Computed values

| formula | case | theory | remark | result |
|---|---|---|---|---|
| Co(0001) slab carrying a complete H adlayer in the fcc hollows | reaction Ru(EtCp)2 → Ru(EtCp)* + EtCp* (Ru(EtCp)2 = bis(ethylcyclopentadienyl)ruthenium), supercell area of 0.84 nm² | RPBE//r2SCAN+rVV10 | not checked against measurements | reaction energy from the separated reactants to the adsorbed products 2.18 eV |
| amorphous SiO2 with a methylated surface, used as a model of SiOCH, having 2.8 Si-CH3 and 1.4 OH per square nanometer | reaction O-H* + Ru(acac)2(CO)2 → O-Ru(acac)(CO)2* + Hacac (Ru(acac)2(CO)2 = bis(acetylacetonato)dicarbonylruthenium) at a full inhibitor layer of acetic acid (bound by AcOH + OH* → C2H3O2* + H2O; 0.7 per nm²), supercell area of 1.45 nm² | r2SCAN+rVV10 | not checked against measurements; one patch of a glass that a learned potential made; the slab may have a lower form | reaction energy from the separated reactants to the adsorbed products 0.52 eV; ΔE_rxn (separated reactants → separated products) 1.47 eV |
| (2×1)-reconstructed Si0.5Ge0.5(100) with each dimer atom capped by one H | reaction Si-H* + MoOCl4 → Si-(MoOCl4·H)*, supercell area of 1.22 nm² | r2SCAN+rVV10 | not checked against measurements; one random arrangement of the alloy | reaction energy from the separated reactants to the adsorbed products -0.52 eV |
| Si3N4 (amorphous, 4.3 F and 4.3 NH per nm² of surface) | reaction F* + Hf(MeCp)2Me(OMe) → OMe* + Hf(MeCp)2MeF (Hf(MeCp)2Me(OMe) = methoxo(methyl)bis(methylcyclopentadienyl)hafnium), supercell area of 1.16 nm² | r2SCAN+rVV10 | not checked against measurements; its edge-sharing tetrahedra may be unusually reactive; one patch of a glass that a learned potential made; the slab has a lower form | reaction energy from the separated reactants to the adsorbed products -1.16 eV; ΔE_rxn (separated reactants → separated products) -0.28 eV; gaseous product desorption energy 0.87 eV |
| bare Cu(111) surface | reaction Co(CO)3(NO) → Co(CO)3* + NO* at a full inhibitor layer of aniline (bound by aniline → C6H6N* + ½ H2; 5.4 per nm²), less one molecule per cell,, supercell area of 1.48 nm² | r2SCAN+rVV10 | not checked against measurements | reaction energy from the separated reactants to the adsorbed products 0.74 eV |
| amorphous HfO2 with 6.7 OH per 100 Å² of surface | reaction O-H* + CoCp2 → O-Co(C5H5)* + CpH (CoCp2 = bis(cyclopentadienyl)cobalt), supercell area of 1.19 nm² | HSE06-D3(BJ)//r2SCAN+rVV10 | not checked against measurements; one patch of a glass that a learned potential made | reaction energy from the separated reactants to the adsorbed products -0.42 eV |
| NH-covered TiN(111) with one group on every site that the next nitrogen layer would occupy | reaction N-H* + MoF6 → N-MoF5* + HF, supercell area of 0.93 nm² | RPBE//r2SCAN+rVV10 | not checked against measurements | reaction energy from the separated reactants to the adsorbed products -0.47 eV; ΔE_rxn (separated reactants → separated products) -0.21 eV; gaseous product desorption energy 0.26 eV |
| Cu2O(100) with 5.6 bridging OH per nm² (a model of copper's native oxide), carrying the product of O-H* + Ru(EtCp)(NC4H4) → O-Ru(EtCp)* + pyrrole | reaction Ru(EtCp)* + H2 → RuH(EtCp)* + H* (with that H on an atom that held the fragment), 1.43 nm² cell | rev-vdW-DF2//r2SCAN+rVV10 | not checked against measurements; the precursor's own reaction is doubtful | reaction energy from the separated reactants to the adsorbed products 0.58 eV |
| bare W(110) surface | reaction [C4H9S]* + ZrCl4 → Cl* + [C4H9S]ZrCl3* at a full inhibitor layer of butanethiol (bound by BuSH → C4H9S* + ½ H2; 6.1 per nm²), less one molecule per cell,, supercell area of 1.48 nm² | r2SCAN+rVV10 | not checked against measurements; the reference layer relaxed to a lower form | reaction energy from the separated reactants to the adsorbed products -1.55 eV; ΔE_rxn (separated reactants → separated products) 1.65 eV |
| amorphous Al2O3 bearing 7.2 fluorine atoms per square nanometer | reaction [C6H6N]H* + Hf(NMe2)4 → [C6H6N]Hf(NMe2)3* + HNMe2 (Hf(NMe2)4 = tetrakis(dimethylamido)hafnium) at a full inhibitor layer of aniline (bound by aniline → aniline*; 0.9 per nm²), supercell area of 1.11 nm² | optB88-vdW//r2SCAN+rVV10 | not checked against measurements; one patch of a glass that a learned potential made; the slab has a lower form | reaction energy from the separated reactants to the adsorbed products -1.73 eV; ΔE_rxn (separated reactants → separated products) -0.73 eV |
| amorphous WO3 with 4.1 OH per nm² (a model of tungsten's native oxide), carrying the product of O-H* + Ru(dmbd)(CO)3 → O-Ru(CO)3(dmbd·H)* | reaction Ru(CO)3(dmbd·H)* + H2 → RuH(CO)3* + dmbd·H2, supercell area of 1.46 nm² | rev-vdW-DF2//r2SCAN+rVV10 | not checked against measurements; one patch of a glass that a learned potential made | ΔE_rxn (separated reactants → separated products) -0.05 eV |
| Cl-passivated Si(100)-2×1 with each dimer atom bonded to one Cl | reaction MoCl5 → MoCl4(Cl)* + Cl* (in which the surface's Si-Cl bond parts, with what it took from the surface in brackets), supercell area of 1.18 nm² | r2SCAN+rVV10 | not checked against measurements | reaction energy from the separated reactants to the adsorbed products -0.36 eV |
| bare NiSi(010), in the setting Pnma, whose b is the shortest axis | reaction MoF6 → MoF5* + F*, 1.13 nm² cell | rev-vdW-DF2//r2SCAN+rVV10 | not checked against measurements; the slab has a lower form | reaction energy from the separated reactants to the adsorbed products -2.35 eV |
| bare Ru(0001) surface | reaction Ru(tmm)(CO)3 → Ru(tmm)(CO)2* + CO* (Ru(tmm)(CO)3 = tricarbonyl(trimethylenemethane)ruthenium) at a full inhibitor layer of diethyl disulfide (bound by Et2S2 → 2 C2H5S*; 2.5 per nm²), less one molecule per cell,, supercell area of 1.57 nm² | optB88-vdW//r2SCAN+rVV10 | not checked against measurements; the inhibitors move aside, over an unknown barrier | reaction energy from the separated reactants to the adsorbed products -3.13 eV |
| amorphous MoO3, OH coverage 4.1 nm⁻² (native MoOx model) | reaction [C2H3O2]* + MoCl5 → Cl* + [C2H3O2]MoCl4* at a full inhibitor layer of acetic acid (bound by AcOH + OH* → C2H3O2* + H2O; 4.1 per nm²), less one molecule per cell,, supercell area of 1.46 nm² | r2SCAN+rVV10 | not checked against measurements; a structure isn't fully relaxed; one patch of a glass that a learned potential made; the reference layer relaxed to a lower form | reaction energy from the separated reactants to the adsorbed products -0.67 eV |
| bare Mo(110) | reaction CoCp(CO)2 → Co(C5H5)(CO)* + CO* (CoCp(CO)2 = dicarbonyl(cyclopentadienyl)cobalt), 1.12 nm² cell | r2SCAN+rVV10 | not checked against measurements | reaction energy with the products still adsorbed and the surface annealed, referenced to the separated reactants -4.92 eV |
| wurtzite CoO(0001) with 5.7 bridging OH per nm² (a model of cobalt's native oxide), carrying the product of Ru(dmbd)(CO)3 → Ru(dmbd)(CO)2* + CO | reaction Ru(dmbd)(CO)2* + H2 → Ru(dmbd)(CO)(H2)* + CO, supercell area of 1.40 nm² | r2SCAN+rVV10 | not checked against measurements; other bonds change too | reaction energy from the separated reactants to the adsorbed products 0.68 eV; ΔE_rxn (separated reactants → separated products) 1.40 eV; gaseous product desorption energy 0.72 eV |
| clean c-TaN(100), distorted | reaction [C4H9O3P]H* + HfCl4 → [C4H9O3P]HfCl3* + HCl at a full inhibitor layer of butylphosphonic acid (bound by BuPO3H2 → PC4H10O3* + ½ H2; 5.2 per nm²), less one molecule per cell,, supercell area of 1.54 nm² | optB88-vdW//r2SCAN+rVV10 | not checked against measurements; its electronic state is in doubt; the ideal slab's distortion is peculiar to this cell; the reference layer relaxed to a lower form | ΔE_rxn (separated reactants → separated products) 0.52 eV |
| hydroxylated hexagonal La2O3(0001), with 10.0 OH per nm² | reaction HfCl4 → HfCl3* + Cl* at a full inhibitor layer of butanethiol (bound by BuSH + OH* → C4H9S* + H2O; 5.8 per nm²), 1.20 nm² cell | HSE06-D3(BJ)//r2SCAN+rVV10 | not checked against measurements; includes a rearrangement of the surface; other bonds change too; the inhibitors move aside, over an unknown barrier; the slab has a lower form; the surface has many forms, and lower ones may exist | reaction energy from the separated reactants to the adsorbed products 0.81 eV |
| bare Ir(111) surface | reaction Hf(NMe2)4 → C8H23HfN4* + H* (by C-H scission; Hf(NMe2)4 = tetrakis(dimethylamido)hafnium), supercell area of 1.02 nm² | rev-vdW-DF2//r2SCAN+rVV10 | not checked against measurements | reaction energy with the products still adsorbed and the surface annealed, referenced to the separated reactants -3.58 eV |
| amorphous Si2N2O with surface coverages of 1.7 nm⁻² for NH2, 3.4 nm⁻² for OH and 3.4 nm⁻² for NH | reaction N-H* + Ru(dmbd)(CO)3 → N-Ru(CO)3(dmbd·H)* (Ru(dmbd)(CO)3 = tricarbonyl(2,3-dimethylbutadiene)ruthenium), supercell area of 1.18 nm² | rev-vdW-DF2//r2SCAN+rVV10 | not checked against measurements; its edge-sharing tetrahedra may be unusually reactive; one patch of a glass that a learned potential made; the slab has a lower form | reaction energy from the separated reactants to the adsorbed products 0.77 eV |
| hydroxylated monoclinic ZrO2(-111), with 4.5 bridging OH per nm² | reaction O-H* + Ru(tmm)(CO)3 → O-Ru(CO)3(tmm·H)* (Ru(tmm)(CO)3 = tricarbonyl(trimethylenemethane)ruthenium) at a full inhibitor layer of ethanol (bound by EtOH + OH* → C2H5O* + H2O; 4.5 per nm²), less one molecule per cell,, 1.33 nm² cell | optB88-vdW//r2SCAN+rVV10 | not checked against measurements; other bonds change too | reaction energy from the separated reactants to the adsorbed products -1.05 eV |
| clean TiC(100) surface | reaction RuCp2 → C10H9Ru* + H* (by C-H scission; RuCp2 = bis(cyclopentadienyl)ruthenium), supercell area of 1.21 nm² | RPBE//r2SCAN+rVV10 | not checked against measurements | reaction energy with the products still adsorbed and the surface annealed, referenced to the separated reactants 0.39 eV |
| bare (001) face of TiSi2 in the C54 structure (Strukturbericht notation) | reaction Hf(MeCp)2Me2 → Hf(MeCp)2Me* + Me* (Hf(MeCp)2Me2 = dimethylbis(methylcyclopentadienyl)hafnium), supercell area of 1.57 nm² | RPBE//r2SCAN+rVV10 | not checked against measurements; its electronic state is in doubt; other bonds change too; the slab has a lower form | reaction energy from the separated reactants to the adsorbed products 0.39 eV |